| compound | system | functional | remark | result |
|---|---|---|---|---|
| hexagonal La$_2$O$_3$, clean (0001) surface | etch step *OH + *OH → *O + H2O(g) (H2O forming from OH and a neighbouring OH; once the site has reacted with 2 HBr), in-plane cell area of 1.20 nm² | r2SCAN+rVV10 | not checked against measurements; the initial surface may have a lower form | reaction energy to separated products 1.60 eV |
| zinc-blende ZnS(110), with one H2S for each top Zn, a third of them split into SH and H | etch step *Zn + *SH + HI(g) → *Zn-I + H2S(g) (HI turning SH into H2S), 1.22 nm² cell | HSE06-D3(BJ)//r2SCAN+rVV10 | not checked against measurements | energy change of reaction, separated reactants to products after desorption -0.79 eV; minimum ΔE$_{rxn}$ over the sites sampled (separated reactants → separated products) -0.81 eV; E(adsorbed products) − E(separated reactants) -0.32 eV |
| 4H-SiC(0001) that is otherwise covered with H | reaction SiH3CH3(g) → SiH2CH3* + H* (dissociative adsorption) at two neighbouring top atoms (bare Si and bare Si), surface supercell of 0.98 nm² | ωB97M-V//r2SCAN+rVV10 | not checked against measurements; its electronic state is in doubt | reaction energy from separated reactants to product -3.42 eV |
| NH$_3$(ads) → NH$_2$(ads) + H(ads) on Ru(0001) at a CH$_3$ precoverage of 6.9 nm⁻² | A = 1.02 nm² | RPBE//rev-vdW-DF2 | not checked against measurements | ΔE$_{rxn}$ (species adsorbed separately) 0.38 eV |